DFT results

- dithionitronium hexafluoroarsenate (C2/m, no. 12): r2SCAN+rVV10 energy of formation -1.56 eV per atom [expt.: (NS2)(AsF6) (phase not stated): formation enthalpy -1413.8 kJ/mol (298 K, fluorine reaction calorimetry)]
- Bi₃ScO₆ (P2₁/c, no. 14): DFT-r2SCAN energy of formation -1.85 eV per atom